[hybrid DFT (HSE06)] Tl2Ba3O6 (I4/mmm): theoretical least direct gap = 1.44 eV
[DFT (r2SCAN)] Hf5VSb2 (I4/mcm): formation energy = -0.43 eV per atom
[DFT (r2SCAN)] BaMg6Ge2 (P4/mmm), N_i defect: binding energy of one added N atom = 1.65 eV, volume that one added N atom takes up = 2.1 Å³, change of the cell's net moment with one N atom added = 0.00 μB
[DFT (r2SCAN)] La4Ga6O15(121) surface (Ima2): surface energy = 1.20 J/m²